Simulation summary

crystal  space group  case  method  remark  substitution energy [eV]
D023 hafnium trialuminide  I4/mmm  Mo_{Hf} center, substituted fraction x = 1/10  r2SCAN  -  1.1
NiCo2S4 (nickel cobalt sulfide)  I41/amd  Pb_{Co} center, substituted fraction x = 1/8  PET-OMat-S (machine-learned potential)  -  2.2
WMo2SnTe8  Pm  As_{Te} center (site 8 of 8), substituted fraction x = 1/16  vdW-DF-C09  doubtful: it includes the strain energy of another functional's geometry  0.4
SnPtS2Se2  Pm  I_{Se} center (next to 1 Pt and 2 Sn), substituted fraction x = 1/8  PET-MAD-S 1.6 (machine-learned potential)  doubtful: it includes the strain energy of another functional's geometry  0.2
LiPt3CdZn3  P-4m2  Au_{Li} center, substituted fraction x = 1/4  PBE  doubtful: it includes the strain energy of another functional's geometry  1.3
MgCdZn2S4  R3m  In_{Zn} center (site 2 of 2), substituted fraction x = 1/8  optB88-vdW  doubtful  1.4
InGa5As6  P3m1  Zn substituting for Ga (site 2 of 5), 1 in 20  PBE  doubtful: it includes the strain energy of another functional's geometry  0.5
Ge5SiN8  Pm  Se_{N} center (site 2 of 8), substituted fraction x = 1/16  revPBE+D3(BJ)  doubtful: it includes the strain energy of another functional's geometry  2.8
CaMn2Sb2  P-3m1  Sn_{Sb} center, substituted fraction x = 1/12  PBEsol  doubtful: it includes the strain energy of another functional's geometry  0.8
SiO2  P1  As substituting for O (site 3 of 8), 1 in 16  WC  doubtful: it includes the strain energy of another functional's geometry  6.3
Ir2PtNiSi4  Pm  Zn_{Ir} center (next to 2 Ir, 2 Ni and 6 Si), substituted fraction x = 1/8  PET-OMAD-S (machine-learned potential)  -  1.8
LiNiGa2  Fm-3m  Cu_{Ni} center, substituted fraction x = 1/8  r2SCAN  -  0.7
SnS2 (tin disulfide)  I41/amd  Sb_{Sn} center, substituted fraction x = 1/8  PW91  doubtful: it includes the strain energy of another functional's geometry  0.9
KGaF4 (potassium tetrafluorogallate)  I-4m2  In_{Ga} center, substituted fraction x = 1/5  PBEsol  -  0.7
BiSbSe2Te  R3m  P_{Te} center, substituted fraction x = 1/7  LDA  doubtful: it includes the strain energy of another functional's geometry  1.3
Ta  Im-3m  Nb substituting for Ta, 1 in 32  r2SCAN  -  0.0
Pd6GeSi2  P31m  Al_{Si} center, substituted fraction x = 1/6  PBEsol  -  -0.3
Sn3Si5  R3m  P_{Si} center (site 4 of 5), biaxial ε∥ = +1.6% on (0001), doping level 1/20  LDA  -  0.2
corundum-type gallium oxide  -  Si_{Ga} center, substituted fraction x = 1/16  PET-OMat-S (machine-learned potential)  -  -0.9
In2GaN3  P3m1  Pb_{In} center (site 4 of 4), substituted fraction x = 1/12  PET-OMat-S (machine-learned potential)  -  1.9
SrGa2 (strontium digallide)  P6/mmm  Ca_{Sr} center, substituted fraction x = 1/8  SevenNet-l3i5 (machine-learned potential)  -  0.1
delafossite copper aluminum oxide  R-3m  Cd_{Al} center, substituted fraction x = 1/7  PET-OMat-S (machine-learned potential)  -  6.1
MgZn3O4  Amm2  Mn_{Zn} center (site 1 of 2), substituted fraction x = 1/12  PBE  -  0.2
Sn2SSeTe2  P3m1  I_{Te} center (site 2 of 2), substituted fraction x = 1/8  LDA  doubtful: it includes the strain energy of another functional's geometry  -1.1